Computed values

Compound	Space group	Case	Method	K0 [GPa]
W2CoB2	Immm	-	DFT-r2SCAN	359
Co2Fe3Ti4Mg	R-3m, rhombohedral	no spin	DFT-r2SCAN	185
Al2InAs3	Cc, monoclinic	-	r2SCAN+rVV10	71
Co4Fe5Ge	C2/m, monoclinic	-	DFT-r2SCAN	184
AgCaPO4	Cmcm, orthorhombic	-	DFT-r2SCAN	103
Co7Fe	Fm-3m, cubic	-	DFT-r2SCAN	205
Cs3OCl	Pm-3m	-	DFT-r2SCAN	17
MnCo8	I4/mmm	-	DFT-r2SCAN	195
Fe3Ti5	Immm, orthorhombic	-	DFT-r2SCAN	90
Al2CoO4 spinel	-	-	r2SCAN+U	211
SnIn4Co2Zr4	P2/m, monoclinic	-	DFT-r2SCAN	101
Mo2O3	R-3c, rhombohedral	-	DFT-r2SCAN	294
Co21Mn2B6	Fm-3m, cubic	-	DFT-r2SCAN	202
Sr3SbN	P63/mmc, hexagonal	-	DFT-r2SCAN	35
Ga4Co2Er3	P-6, hexagonal	-	DFT-r2SCAN	96
PdTa	P4/nmm, tetragonal	-	DFT-r2SCAN	221